According to r2SCAN, a freestanding 1.06 nm thick membrane with (100) surface orientation, made of TiN (No. 225) (5 atomic layers, with 5.6 Cl atoms/nm² adsorbed in an ordered layer on the top face) has an adsorbate height h_Cl measured from the film's topmost atom of 2.25 angstrom and a shortest Cl(ads)–Ti interatomic distance of 2.25 angstrom.